{"compound": "β-Ga2O3", "space_group": "C2/m", "system": "vacancy on Ga's site, octahedral Ga site, charge -3", "method": "hybrid DFT (HSE06)", "remark": "a lower structure may have been missed; this charge state may not be the stable one", "minimum vacancy-to-oxygen distance d_min [angstrom]": 2.02, "O-to-vacancy distance d(O–vac) for the 2nd closest O atom [angstrom]": 2.23, "O–vacancy separation for the 3rd to 4th closest O atoms [angstrom]": 2.25, "vacancy–O distance (5th–6th nearest O atoms) [angstrom]": 2.31}